- Ba2Ag2Zn4GaPb (space group C2), -2.4% uniaxial strain along [010], other dimensions held: DFT-PBEsol DOS within ~0.2 eV of EF 0.452 states/eV per atom, E_strained − E_unstrained 3.256 meV per atom, axial stress under uniaxial loading (tensile positive) -1.910 GPa